First-principles data

Within r2SCAN with HSE06 band edges, Zn on Cu's site in Cu2ZnIn2S5 (Cm) (site 2a at 0 0 0, in the growth that favours it most) is found to have a formation energy for E_F in the middle of the band gap of -0.04 eV.
A statistically disordered mixed crystal of (Sb₀.₈₇₅In₀.₁₂₅)₂S₃ (#62) was studied in r2SCAN+rVV10 (remark: The cell didn't keep the structure that is given, since its atoms moved up to 1.0 Å from their sites, so its values are those of a distorted form), where its ΔE_mix equals 6.7 meV per atom, its Ω (regular solution model) equals 0.154 eV per shared site, its density equals 4.53 g/cm³ and its (V − V_Vegard)/V_Vegard equals -0.4 %.
A Ga vacancy in monoclinic Ga₂Na₈O₇ (#14) (on the 4e position, fractional coordinates 0.19, 0.72, 0.15) was studied in r2SCAN with HSE06 band edges (remark: further charges may be stable), where its 0–0 transition energy for electron capture starting from charge state 0 equals 2.01 eV, its d_FC (electron capture, initial charge state 0) equals 0.90 eV, its average phonon energy ⟨ħω⟩ for electron trapping at a defect of charge 0 equals 67 meV, its lower bound on the HR factor for electron capture at charge 0 equals 13.5, its classical barrier for electron capture by multiphonon emission at a center of charge 0 equals 0.34 eV and its photoluminescence peak energy for radiative recombination of a conduction-band electron with the defect in charge state 0 equals 1.11 eV.
Within r2SCAN with HSE06 band edges, As replacing Si in H-type lanthanum disilicate (#2) (most favourable growth environment for this defect, position 2i, (x, y, z) = (0.16, 0.81, 0.09)) is found to have a charge-state +1 formation energy (E_F at the VB maximum) of -2.54 eV, a charge-state 0 formation energy (E_F at the VB maximum) of 1.90 eV, a charge-state -1 formation energy (E_F at the VB maximum) of 4.88 eV, a charge-state -2 formation energy (E_F at the VB maximum) of 10.59 eV and a charge-state -3 formation energy (E_F at the VB maximum) of 15.21 eV.
Ba replacing Rb in cubic Rb₂PtCl₆ (rubidium hexachloroplatinate(IV)) (#225) (growth conditions giving the lowest defect formation energy) was studied in r2SCAN+rVV10 with HSE06 band edges (remark: further charges may be stable), where its charge-state +1 formation energy (E_F at the VB maximum) equals -1.76 eV and its charge-state 0 formation energy (E_F at the VB maximum) equals 0.36 eV.
Within r2SCAN+rVV10 with HSE06 band edges, C replacing N in hexagonal boron nitride (growth conditions giving the lowest defect formation energy) (remark: further charges may be stable; The perfect crystal gains by a distortion that a defect or a carrier set off in another calculation, so it is probably unstable at 0 K, and these numbers are for the undistorted form) is found to have a charge-state 0 formation energy (E_F at the VB maximum) of 1.81 eV and a charge-state -1 formation energy (E_F at the VB maximum) of 4.27 eV.
The (010) surface of MoCr2C (Cmcm) (ending in C over 2 Cr) was studied in r2SCAN, where its E_vac − E_F equals 4.72 eV.
A (201)-oriented surface of monoclinic Ti₄CO₅ (#12) (top layer O, then Ti and Ti and, on the other side, top layer O, then O, Ti and Ti) was studied in r2SCAN+U, where its γ_avg equals 1.15 J m⁻² and its mean tensile surface stress averaged over in-plane directions equals -0.3 N/m.
F replacing O adjacent to the H interstitial in orthorhombic Si₂N₂O (disilicon dinitride oxide) (#36) was studied in HSE06 (remark: the host may rearrange around F_O–H_i(0)), where its E_bind for E_F at midgap (positive = bound) equals 1.84 eV.
orthorhombic Pd₂S₃ (#63) was studied in HSE06, where its calculated single-layer band gap equals 1.40 eV.
A (010)-oriented surface of orthorhombic VSe₅ (#63) (top layer 2 Se, then Se) was studied in r2SCAN+rVV10, where its E_vac − E_F equals 4.54 eV.
A dilute La solute in Zr5Si4 (P41212) was studied in r2SCAN (remark: it replaces Zr; with a chemical potential of -0.72 eV for the replaced atom), where its dissolution energy from the elemental solute equals 0.27 eV.
N replacing Se in orthorhombic ThCuTlSe₃ (#63) (8f lattice site located at 0, 0.37, 0.57) was studied in r2SCAN+rVV10 with HSE06 band edges (remark: further charges may be stable), where its (0/−1) level relative to the valence band maximum equals 0.42 eV and its (0/−1) level's depth below the conduction band minimum equals 1.84 eV.
Within r2SCAN with HSE06 band edges, Sn on Zn's site in Zn2SnO4 (Cmmm) (in the growth that favours it most) (remark: further charges may be stable) is found to have a formation energy for E_F in the middle of the band gap of -1.04 eV.
A (001)-oriented surface of tetragonal GaInAg₂Te₄ (#121) (top layer a half layer of Ag, then 2 Te, from the bulk band edges) was studied in HSE06, where its CBM depth below vacuum equals 4.30 eV.
A (010)-oriented surface of monoclinic Zr₂HfC₃ (#12) (top layer HfZrC₂, then Zr₂C₂) was studied in r2SCAN, where its E_surf equals 3.63 J m⁻².
P replacing As in monoclinic RhAs₂ (rhodium diarsenide) (#14) (Wyckoff position 4e (0.16, 0.13, 0.82), at the chemical potential limit most favorable to the defect) was studied in r2SCAN with HSE06 band edges, where its charge-state 0 formation energy (E_F at the VB maximum) equals 0.04 eV.
Within r2SCAN with HSE06 band edges, Al on Si's site in FeSi2 (Cmce) (site 16g at 0.13 0.04 0.73, in the growth that favours it most) is found to have a charge-state 0 formation energy (E_F at the VB maximum) of 0.68 eV and a charge-state -1 formation energy (E_F at the VB maximum) of 0.93 eV.
A (101̄1)-oriented surface of trigonal CaAs₂O₆ (#162) (top layer O, then O and As, from the bulk band edges) was studied in HSE06, where its IP equals 9.12 eV.
The H interstitial in monoclinic Na₂Te₂O₅ (sodium ditellurite) (#15) was studied in HSE06 (remark: further charges may be stable), where its (+1/−1) level relative to the valence band maximum equals 3.15 eV and its (+1/−1) level's depth below the conduction band minimum equals 0.94 eV.
The H interstitial adjacent to a N self-interstitial in wurtzite gallium(III) nitride (#186) was studied in r2SCAN, where its (+2/+1) level relative to the valence band maximum equals -0.38 eV and its (+1/0) level relative to the valence band maximum equals 1.21 eV.
A N vacancy in chalcopyrite CaGeN₂ was studied in r2SCAN with HSE06 band edges (remark: The perfect crystal gains by a distortion that a defect or a carrier set off in another calculation, so it is probably unstable at 0 K, and these numbers are for the undistorted form), where its N_unpaired (q = +3) equals 0.00, its N_unpaired (q = +2) equals 1, its N_unpaired (q = +1) equals 0.00, its N_unpaired (q = 0) equals 1 and its N_unpaired (q = -1) equals 0.00.
A Se self-interstitial in tetragonal CaGa₂Se₄ (calcium selenogallate) (#97) was studied in HSE06, where its (+2/+1) level relative to the valence band maximum equals 1.34 eV, its (+2/+1) level's depth below the conduction band minimum equals 1.29 eV, its (+1/0) level relative to the valence band maximum equals 1.99 eV, its (+1/0) level's depth below the conduction band minimum equals 0.64 eV, its (0/−1) level relative to the valence band maximum equals 2.32 eV and its (0/−1) level's depth below the conduction band minimum equals 0.31 eV.
Within r2SCAN+rVV10, trigonal Y₂P (#164) is found to have a net magnetization of 0.00 μB/atom.